Calculated properties

[r2SCAN+rVV10] a single Cr adatom on Ru(0001), with a full layer of H in fcc hollows: distance to the nearest H atom (at its lowest site) = 1.98 Å, height above the clean surface's outermost atom (at its lowest site) = 1.15 Å, Bader charge (at its lowest site) = 0.82 e, magnitude of its Hirshfeld spin moment (at its lowest site) = 4.20 μB